CaLaPd5As2 (P4/mmm), neutral vacant Pd site (12-fold site), periodic cell with 36 atoms by r2SCAN → largest shift of a host atom 0.558 Å